Calculated properties

Calculations on Mg₆Rh₅Ga intermetallic [Immm, no. 71] with r²SCAN yield a Rh 4d partial density of states at the Fermi level per eV per Rh atom of 0.32, a Ga 4s partial density of states at the Fermi level per eV per Ga atom of 0.073 and a Ga 4p partial density of states at the Fermi level per eV per Ga atom of 0.40.

With r²SCAN, we obtain for Ca₃Pt₂Si₄ (calcium platinum silicide) [C2/m, no. 12] a Ca 3d partial density of states at the Fermi level per eV per Ca atom of 0.34, a Pt 5d partial density of states at the Fermi level per eV per Pt atom of 0.21 and a Si 3p partial density of states at the Fermi level per eV per Si atom of 0.37.

With r²SCAN, we obtain for RuPd₂Pt intermetallic [P4mm, no. 99] a Ru 4d partial density of states at the Fermi level per eV per Ru atom of 1.89, a Pd 4d partial density of states at the Fermi level per eV per Pd atom of 0.80 and a Pt 5d partial density of states at the Fermi level per eV per Pt atom of 0.80.

With r²SCAN, we obtain for Ca₃Ni₂Rh₂As₄ (calcium nickel rhodium arsenide) [P3̄m1, no. 164] a Ca 3d partial density of states at the Fermi level per eV per Ca atom of 0.25, a Ni 3d partial density of states at the Fermi level per eV per Ni atom of 1.23, a Rh 4d partial density of states at the Fermi level per eV per Rh atom of 0.69, an As 4s partial density of states at the Fermi level per eV per As atom of 0.024 and an As 4p partial density of states at the Fermi level per eV per As atom of 0.50.

Calculations on Mg₂PtAg intermetallic [P4/mmm, no. 123] with r²SCAN yield a Pt 5d partial density of states at the Fermi level per eV per Pt atom of 0.36 and an Ag 4d partial density of states at the Fermi level per eV per Ag atom of 0.031.

Calculations on Ba2CuSbO6 [I4/mmm] with r²SCAN yield a Ba 5d partial density of states at the Fermi level per eV per Ba atom of 0.002, a Cu 3d partial density of states at the Fermi level per eV per Cu atom of 0.11, a Sb 5s partial density of states at the Fermi level per eV per Sb atom of 0.012, a Sb 5p partial density of states at the Fermi level per eV per Sb atom of 0.002 and an O 2p partial density of states at the Fermi level per eV per O atom of 0.094.

With r²SCAN, we obtain for Hf₄Co₂In₅ intermetallic [P2/m, no. 10] a Hf 5d partial density of states at the Fermi level per eV per Hf atom of 0.40, a Co 3d partial density of states at the Fermi level per eV per Co atom of 0.24, an In 5s partial density of states at the Fermi level per eV per In atom of 0.015 and an In 5p partial density of states at the Fermi level per eV per In atom of 0.15.

Calculations on LaPd₄As₃ (lanthanum palladium arsenide) [P4/mmm, no. 123] with r²SCAN yield a La 5d partial density of states at the Fermi level per eV per La atom of 0.52, a La 4f partial density of states at the Fermi level per eV per La atom of 0.090, a Pd 4d partial density of states at the Fermi level per eV per Pd atom of 0.38, an As 4s partial density of states at the Fermi level per eV per As atom of 0.054 and an As 4p partial density of states at the Fermi level per eV per As atom of 0.41.

Calculations on ZrTi₂Si (zirconium titanium silicide) [Cmcm, no. 63] with r²SCAN yield a Zr 4d partial density of states at the Fermi level per eV per Zr atom of 0.76, a Ti 3d partial density of states at the Fermi level per eV per Ti atom of 1.28 and a Si 3p partial density of states at the Fermi level per eV per Si atom of 0.12.

With r²SCAN, we obtain for La2CoNi3Si4 [P-4m2] a La 5d partial density of states at the Fermi level per eV per La atom of 0.64, a La 4f partial density of states at the Fermi level per eV per La atom of 0.070, a Co 3d partial density of states at the Fermi level per eV per Co atom of 0.53, a Ni 3d partial density of states at the Fermi level per eV per Ni atom of 0.61 and a Si 3p partial density of states at the Fermi level per eV per Si atom of 0.33.

Calculations on InN₂SY₄ [P6̄m2, no. 187] with r²SCAN yield an Y 4d partial density of states at the Fermi level per eV per Y atom of 0.66, an In 5s partial density of states at the Fermi level per eV per In atom of 0.032, an In 5p partial density of states at the Fermi level per eV per In atom of 0.39, a N 2p partial density of states at the Fermi level per eV per N atom of 0.044 and a S 3p partial density of states at the Fermi level per eV per S atom of 0.049.

With r²SCAN, we obtain for SrCaRu₂Si₂ (strontium calcium ruthenium silicide) [P4mm, no. 99] a Sr 4d partial density of states at the Fermi level per eV per Sr atom of 0.28, a Ca 3d partial density of states at the Fermi level per eV per Ca atom of 0.14, a Ru 4d partial density of states at the Fermi level per eV per Ru atom of 0.35 and a Si 3p partial density of states at the Fermi level per eV per Si atom of 0.26.

Calculations on HfCoRu₂C (hafnium cobalt ruthenium carbide) [P4/mmm, no. 123] with r²SCAN yield a Hf 5d partial density of states at the Fermi level per eV per Hf atom of 0.028, a Co 3d partial density of states at the Fermi level per eV per Co atom of 0.59, a Ru 4d partial density of states at the Fermi level per eV per Ru atom of 0.26 and a C 2p partial density of states at the Fermi level per eV per C atom of 0.072.

Calculations on ScMgPt₂ intermetallic [Fm3̄m, no. 225] with r²SCAN yield a Sc 3d partial density of states at the Fermi level per eV per Sc atom of 0.63 and a Pt 5d partial density of states at the Fermi level per eV per Pt atom of 0.24.

With r²SCAN, we obtain for BaIr₂P₂ (barium iridium phosphide) [C2/c, no. 15] a Ba 5d partial density of states at the Fermi level per eV per Ba atom of 0.22, an Ir 5d partial density of states at the Fermi level per eV per Ir atom of 0.29 and a P 3p partial density of states at the Fermi level per eV per P atom of 0.15.

With r²SCAN, we obtain for ScZrAs₂ (scandium zirconium arsenide) [R3̄m, no. 166] a Sc 3d partial density of states at the Fermi level per eV per Sc atom of 0.44, a Zr 4d partial density of states at the Fermi level per eV per Zr atom of 0.97, an As 4s partial density of states at the Fermi level per eV per As atom of 0.006 and an As 4p partial density of states at the Fermi level per eV per As atom of 0.12.